Computed values

Within HSE06, SmCu2Sn2 (P4/nmm) is found to have a magnetization M of 1.21 μB/atom.

Within r2SCAN, the Co-Cu-Pt-Ni compound Co4Cu3PtNi6 (P1, No. 1) is found to have a magnetization M of 0.86 μB/atom.

Within AM05, karelianite (vanadium sesquioxide) is found to have a magnetization M of 0.49 μB/atom.

Within r2SCAN, Sc3TiCo16Au4 (P-43m) (remark: doubtful) is found to have a magnetization M of 1.00 μB/atom.

The (010) surface of MgLa2IrO6 (P21/c) (11.2 Å film) was studied in r2SCAN, where its magnetization M equals 0.10 μB/atom.

Mn2Au3Al (P4mm) was studied in optB88-vdW, where its magnetization M equals 1.37 μB/atom.

Within HSE06, the (110) surface of nickel gallium oxide NiGaO3 (R-3, No. 148) (8.0 Å thin film) is found to have a magnetization M of 0.20 μB/atom.

Within PBEsol, a thin film exposing the (001) face of Fe-Ir-Ni compound Fe2Ir5Ni2 (ca. 11 Å thick, in the ordered crystal's own setting, outermost Fe sites occupied by Cu) is found to have a magnetization M of 0.32 μB/atom.

The (100) surface of gadolinium chromium silicide GdCr2Si2 (I4/mmm, No. 139) (7.6 Å thin film) was studied in rev-vdW-DF2+U (remark: doubtful), where its magnetization M equals 1.67 μB/atom.

Within r2SCAN, the (10-10) surface of La-Ru-Co compound La2RuCo3 (P63/mmc, No. 194) (4.4 Å thin film) is found to have a magnetization M of 0.93 μB/atom.

Within HSE06, a thin film exposing the (10-10) face of manganese germanide Mn2Ge (about 14 Å thick, with nickel in place of the outermost manganese) is found to have a magnetization M of 2.11 μB/atom.

Within HSE06, Co4SiGe (Pmn21) (remark: doubtful: the cells may be in different spin or electronic states, so their differences needn't come from the stated change) is found to have a magnetization M of 0.64 μB/atom.

Within optPBE-vdW, the (100) surface of CeAgAs2 (P4/nmm) (4.0 Å film) is found to have a magnetization M of 0.16 μB/atom.

A (10-10) film of Co3AuSn2 (about 11 Å thick (on the ordered crystal's own axes), with Bi for the outermost Sn) was studied in HSE06, where its magnetization M equals 0.83 μB/atom.

Within LDA, the (100) surface of Cr-Fe-Co compound CrFeCo2 (I-4m2, No. 119) (3.5 Å thin film) is found to have a magnetization M of 2.36 μB/atom.

The (11-20) surface of cobalt rhodium fluoride CoRhF6 (R-3, No. 148) (5.0 Å thin film) was studied in PBEsol+SOC, where its magnetization M equals 0.50 μB/atom.

Within PBEsol, the (100) surface of Mn-Fe compound Mn3Fe (I4/mmm, No. 139) (3.5 Å thin film) (remark: doubtful) is found to have a magnetization M of 2.39 μB/atom.

Within N12, the manganese chromium cobalt germanide Mn2CrCo6Ge3 (C2/m, No. 12) is found to have a magnetization M of 1.17 μB/atom.

The (110) surface of Cr-Ru compound Cr3Ru (P4/mmm, No. 123) (8.0 Å thin film) was studied in PBEsol (remark: doubtful), where its magnetization M equals 0.23 μB/atom.

The (001) surface of YFe4Sn6 (I-42m) (4.7 Å film) was studied in r2SCAN, where its magnetization M equals 1.17 μB/atom.

The (0001) surface of manganese germanide Mn3Ge (P63/mmc, No. 194) (6.2 Å thin film) was studied in r2SCAN, where its magnetization M equals 2.21 μB/atom.

Within v2-sregTM, the (100) surface of samarium ruthenium germanide SmRu2Ge2 (I4/mmm, No. 139) (4.2 Å thin film) is found to have a magnetization M of 1.21 μB/atom.

Within HSE06, CrAsTe (P213, No. 198) is found to have a magnetization M of 1.00 μB/atom.

Within r²SCAN+D3(BJ), UO2Br (Cmcm, No. 63) is found to have a magnetization M of 0.25 μB/atom.